First-principles data

Within SCAN, Y3TaO7 in Cmcm is found to have a theoretical band gap of 3.9 eV.

Within HSE06, a two-dimensional structure of GeSSe in P3m1 (2-layer) is found to have a theoretical band gap of 0.5 eV.

Bi2SSb2Se3Te2 in Cm was studied in r²SCAN (remark: doubtful: the gap is so narrow that the bands may be crossed or inverted), where its theoretical band gap equals 0.1 eV.

A two-dimensional structure of iron monoselenide (FeSe) in P4/nmm (3-layer) was studied in RPBE (remark: doubtful), where its theoretical band gap equals 0.0 eV.

Within HSE06, the (10-11) surface of TiO2 in P3221 (3.9 Å film) is found to have a theoretical band gap of 4.3 eV. In experiments on bulk TiO2 (anatase, I41/amd), the band gap is 3.2 eV (bulk value).

Within GGA-PBEsol, Mo3Ni2 in C2/m is found to have a theoretical band gap of 0.0 eV.

Within HSEsol, a (001)-oriented slab of indium monoiodide (InI) (approximately 12 Å thick) is found to have a theoretical band gap of 2.0 eV.

A (11-20)-oriented surface of Ge3Si2Sn in P3m1 (8.2 Å slab, dangling bonds saturated with H) was studied in GGA-PBEsol, where its theoretical band gap equals 1.1 eV.